Simulation summary

AlB2As3 (space group I-4m2), at 2.5 GPa by HSE06 hybrid DFT -> calculated smallest direct gap 1.418 eV
In3ScO6 (space group R-3), on the lattice of Y3ScO6 by mTASK -> calculated smallest direct gap 3.184 eV
BeCdGe2As4 (space group I-4, #82) by HSE06 hybrid DFT -> calculated smallest direct gap 1.102 eV
MgCd4Se2Te3 (space group R3m), at 4 GPa by HSE06 hybrid DFT -> calculated smallest direct gap 1.340 eV